First-principles data

RPBE//rev-vdW-DF2 predicts that the reaction Ru(cyclo[CH2CHCHCHCHCH])(cymene)* → Ru(cymene)* + cyclo[CH2CHCHCHCHCH]* on Ru(0001) (cymene: p-cymene) (remark: this method puts whole depositions too far uphill) has a reaction energy E_rxn, non-interacting separate adsorbates of -1.90 eV.